We ran r²SCAN on CaPt4In6 (I-42m) and found that its bulk modulus B is 105 GPa.
We ran r²SCAN on V4CrRu (Cmmm) and found that its bulk modulus B is 238 GPa.